At the r²SCAN level, interfacial N in the Cu(111)/Ti-TiN(111) coincidence interface (Ti-terminated TiN) (lowest-energy site, one solute atom per 0.66 nm², 4:3 surface unit cell match, twist angle 30°, TiN strain -2.4% and -2.4%) (remark: an idealized interface, with no sites tried inside the TiN) shows a shortest N–Cu interatomic distance involving the solute of 1.98 Å, a shortest N–Ti interatomic distance involving the solute of 2.03 Å, a Bader charge of the N solute of -1.55 e and a Voronoi polyhedral volume of the N solute atom of 8.3 Å³.